{"formula": "FrNbF6", "sg": "R-3, #148", "xc": "PET-MAD-S 1.6 (machine-learned potential)", "lowest optical phonon at the zone centre (negative if imaginary) [cm⁻¹]": 44.88}
{"formula": "PdAuNiSn2", "sg": "P3m1", "xc": "PBEsol", "lowest optical phonon at the zone centre (negative if imaginary) [cm⁻¹]": 23.20}
{"formula": "Cd4ZnS4Te", "sg": "I-4m2, #119", "xc": "PBEsol", "lowest optical phonon at the zone centre (negative if imaginary) [cm⁻¹]": 28.27}
{"formula": "Ca2Rh6B", "sg": "Fm-3m, #225", "xc": "PBEsol", "lowest optical phonon at the zone centre (negative if imaginary) [cm⁻¹]": 90.97}
{"formula": "ScHfCuGa", "sg": "F-43m, #216", "xc": "MACE-MPA-0 (machine-learned potential)", "lowest optical phonon at the zone centre (negative if imaginary) [cm⁻¹]": 59.42}
{"formula": "Nb2MoGa2", "sg": "P4/mbm, #127", "xc": "PBEsol", "lowest optical phonon at the zone centre (negative if imaginary) [cm⁻¹]": 69.75}
{"formula": "Y5RuAg4", "sg": "P4/mmm", "xc": "PBEsol", "lowest optical phonon at the zone centre (negative if imaginary) [cm⁻¹]": 39.70}
{"formula": "In2ZrCl6", "sg": "C2/m, #12", "xc": "PBEsol", "lowest optical phonon at the zone centre (negative if imaginary) [cm⁻¹]": -41.97, "mean electronic relative permittivity": 4.328, "long-wavelength refractive index (mean over directions)": 2.080}
{"formula": "Pt2GeBi", "sg": "Pbcm", "xc": "PBEsol", "lowest optical phonon at the zone centre (negative if imaginary) [cm⁻¹]": 25.50}
{"formula": "Ir5Pt", "sg": "P4/mmm, #123", "xc": "PBEsol", "lowest optical phonon at the zone centre (negative if imaginary) [cm⁻¹]": 74.77}
{"formula": "Ge2PtSe2Te2", "sg": "C2/m, #12", "xc": "rVV10", "lowest optical phonon at the zone centre (negative if imaginary) [cm⁻¹]": 43.52}
{"formula": "Ti4TaAl5", "sg": "P2/m, #10", "xc": "PET-OMat-S (machine-learned potential)", "lowest optical phonon at the zone centre (negative if imaginary) [cm⁻¹]": 86.13}
{"formula": "BaLaAu4", "sg": "P6/mmm, #191", "xc": "MACE-MPA-0 (machine-learned potential)", "lowest optical phonon at the zone centre (negative if imaginary) [cm⁻¹]": 37.28}
{"formula": "Nb5V", "sg": "C2/m, #12", "xc": "PET-MAD-S 1.6 (machine-learned potential)", "lowest optical phonon at the zone centre (negative if imaginary) [cm⁻¹]": 98.65}
{"formula": "YTiF6", "sg": "Fm-3m, #225", "xc": "PBEsol", "lowest optical phonon at the zone centre (negative if imaginary) [cm⁻¹]": 35.82}
{"formula": "Sc2NiIn2Sn4", "sg": "Cmmm, #65", "xc": "PET-OMat-S (machine-learned potential)", "lowest optical phonon at the zone centre (negative if imaginary) [cm⁻¹]": 46.52}
{"formula": "SrMn2C2", "sg": "I4/mmm", "xc": "PBEsol", "remark": "doubtful: it relaxed to a cell whose proportions differ from the given one's by over 8%", "lowest optical phonon at the zone centre (negative if imaginary) [cm⁻¹]": 99.32}
{"formula": "Ti3FeIr2", "sg": "P4/mmm", "xc": "PBEsol", "lowest optical phonon at the zone centre (negative if imaginary) [cm⁻¹]": 60.39}
{"formula": "HgZn4S2Te3", "sg": "Cm, #8", "xc": "PET-OMat-S (machine-learned potential)", "lowest optical phonon at the zone centre (negative if imaginary) [cm⁻¹]": 24.60}
{"formula": "VPd", "sg": "P4/mmm, #123", "xc": "SevenNet-l3i5 (machine-learned potential)", "lowest optical phonon at the zone centre (negative if imaginary) [cm⁻¹]": 90.00}
{"formula": "Rb2NaMnH6", "sg": "P-3m1, #164", "xc": "MACE-MPA-0+D3(BJ) (machine-learned potential)", "lowest optical phonon at the zone centre (negative if imaginary) [cm⁻¹]": 67.18}
{"formula": "Ca2LaN2", "sg": "R-3m, #166", "xc": "PBEsol", "lowest optical phonon at the zone centre (negative if imaginary) [cm⁻¹]": 39.09}
{"formula": "La4CoTe2", "sg": "I4/mmm", "xc": "PBEsol", "lowest optical phonon at the zone centre (negative if imaginary) [cm⁻¹]": 46.81}
{"formula": "AgMnSe2", "sg": "P-3m1, #164", "xc": "SevenNet-0 (machine-learned potential)", "lowest optical phonon at the zone centre (negative if imaginary) [cm⁻¹]": 51.02}